ZnInGaO4 (indium gallium zinc oxide) in R3m, No. 160, Ce(Ga), ordered model, q = +1, n_def = 1×10²⁰ cm⁻³, without phonon-carrier scattering; PBEsol (partly with r2SCAN force constants) + T-matrix and Boltzmann transport (remark: the same calculation in r2SCAN missed its lab check on dopants that give free carriers; the defect's scattering is probably a little low; the real, disordered material conducts heat much less well); 300 K lattice thermal conductivity k_⊥c 20.1 W/m-K; lattice thermal conductivity along the c axis at 300 K 14.5 W/m-K
4H-silicon carbide, La(Si), 4H structure, k site of the Si sublattice, charge-neutral defect, 1 unpaired spin, mean over crystal directions; r2SCAN + T-matrix and Boltzmann transport (remark: this method missed its lab check; leaves out scattering by the defect's spin or reorientation); lattice contribution to the thermal conductivity at 300 K with 1 × 10¹⁷ defects per cm³ 422 W/m-K; κ_lat(300 K) at a defect concentration of 1×10¹⁸ cm⁻³ 388 W/m-K; k_L (300 K, defect conc. 1e19 cm⁻³) 285 W/m-K; lattice thermal conductivity κ_L (300 K, 1e20 defects/cm³) 121 W/m-K
zincblende gallium arsenide in F-43m, No. 216, C(i), charge state 0, 2 unpaired spins; HSE06 (partly with r2SCAN force constants) + T-matrix and Boltzmann transport (remark: the same calculation in r2SCAN missed its lab check; leaves out scattering by the defect's spin or reorientation; from a small supercell, whose images affect the defect strongly; rough, as an atom is too loosely held to be harmonic); lattice contribution to the thermal conductivity at 300 K with 1 × 10¹⁷ defects per cm³ 46.1 W/m-K; κ_lat(300 K) at a defect concentration of 1×10¹⁸ cm⁻³ 45.7 W/m-K; k_L (300 K, defect conc. 1e19 cm⁻³) 42.1 W/m-K; lattice thermal conductivity κ_L (300 K, 1e20 defects/cm³) 27.5 W/m-K; phonon heat conductivity for 1 × 10²¹ defects per cubic centimeter at 300 K 10.8 W/m-K
alpha-gallium oxide, Mg(i), defects of charge +2 at 1×10²⁰ cm⁻³, no scattering by free electrons or holes, mean over crystal directions; PBEsol (partly with r2SCAN force constants) + T-matrix and Boltzmann transport (remark: the same calculation in r2SCAN missed its lab check on dopants that give free carriers; the defect's scattering is probably a little low); lattice thermal conductivity at 300 K with defect scattering from force-constant changes only (defect mass neglected) 12.4 W/m-K
alpha-alumina, C(Al), defects of charge -1 at 1×10²⁰ cm⁻³, no scattering by free electrons or holes, mean over crystal directions; PBEsol (partly with r2SCAN force constants) + T-matrix and Boltzmann transport (remark: the same calculation in r2SCAN missed its lab check on dopants that give free carriers; the defect's scattering is probably a little low); lattice thermal conductivity κ_L at 300 K including only the force-constant perturbation of the defect 27.1 W/m-K
cassiterite (tin dioxide), Mg(Sn), q = -1, spin 1/2, defects at 1×10²⁶ m⁻³, phonon-electron scattering omitted, mean over crystal directions; HSE06 (partly with r2SCAN force constants) + T-matrix and Boltzmann transport (remark: the same calculation in r2SCAN missed its lab check on dopants that give free carriers; the defect's scattering is probably a little low; leaves out scattering by the defect's spin or reorientation; the change in the bonds probably reaches beyond the atoms calculated); lattice thermal conductivity κ_L at 300 K including only the force-constant perturbation of the defect 31.0 W/m-K
m-hafnium oxide, P(O), P displaced from the 3-coordinated O site on relaxation, net charge -1, orientation average, excluding phonon scattering by free carriers; PBEsol (partly with r2SCAN force constants) + T-matrix and Boltzmann transport (remark: the same calculation in r2SCAN missed its lab check on dopants that give free carriers; the defect's scattering is probably a little low; the host's anharmonic force constants fit less well than usual); lattice contribution to the thermal conductivity at 300 K with 1 × 10¹⁷ defects per cm³ 13.1 W/m-K; κ_lat(300 K) at a defect concentration of 1×10¹⁸ cm⁻³ 13.1 W/m-K; k_L (300 K, defect conc. 1e19 cm⁻³) 12.7 W/m-K; lattice thermal conductivity κ_L (300 K, 1e20 defects/cm³) 10.1 W/m-K; phonon heat conductivity for 1 × 10²¹ defects per cubic centimeter at 300 K 5.15 W/m-K
diamond-cubic germanium, Te(Ge), net charge +1, 1 unpaired e⁻, 1E20 defects/cc, free-carrier scattering omitted; PBEsol (partly with r2SCAN force constants) + T-matrix and Boltzmann transport (remark: the same calculation in r2SCAN missed its lab check on dopants that give free carriers; leaves out scattering by the defect's spin or reorientation; from a small supercell, whose images affect the defect strongly; the host's gap nearly or wholly closes in this functional); k_L (T = 300 K, boundary scattering length 20 nm) 5.97 W/m-K; k_L (T = 300 K, boundary scattering length 100 nm) 11.2 W/m-K; k_L (T = 300 K, boundary scattering length 1000 nm) 19.2 W/m-K
wurtzite AlN in P63mc, Pt on Al's site, charge +1, 2 unpaired electrons, no free-carrier scattering, 1e20 defects/cm³, averaged over directions; PBEsol (partly with r2SCAN force constants) + T-matrix and Boltzmann transport (remark: the same calculation in r2SCAN missed its lab check on dopants that give free carriers; leaves out scattering by the defect's spin or reorientation); LTC at 300 K with the defect modelled solely by its mass difference ΔM 111 W/m-K
wurtzite GaN in P63mc, Pt on Ga's site, charge -1, 2 unpaired electrons, no free-carrier scattering, averaged over directions; HSE06 (partly with r2SCAN force constants) + T-matrix and Boltzmann transport (remark: the same calculation in r2SCAN missed its lab check on dopants that give free carriers; the defect's scattering is probably a little low; leaves out scattering by the defect's spin or reorientation; rough, as it's largely extrapolated to long waves); phonon heat conductivity for 1 × 10²¹ defects per cubic centimeter at 300 K 16.2 W/m-K
zinc-blende indium monoarsenide, Br on the As site, q = +2, defect density 1×10²⁰ cm⁻³, without phonon-carrier scattering; r2SCAN + T-matrix and Boltzmann transport (remark: this method missed its lab check on dopants that give free carriers; the defect's scattering is probably a little low; the host's gap nearly or wholly closes in this functional); k_L (T = 300 K, boundary scattering length 20 nm) 2.60 W/m-K; k_L (T = 300 K, boundary scattering length 100 nm) 4.76 W/m-K; k_L (T = 300 K, boundary scattering length 1000 nm) 8.31 W/m-K
bixbyite indium oxide, As(O), q = +3, As relaxed off-site to a vacancy–interstitial-like geometry, no electron–phonon scattering, defect density 1e20 cm⁻³; HSE06 (partly with r2SCAN force constants) + T-matrix and Boltzmann transport (remark: the same calculation in r2SCAN missed its lab check on dopants that give free carriers; the defect's scattering is probably a little low); lattice thermal conductivity κ_L at 300 K including only the force-constant perturbation of the defect 7.37 W/m-K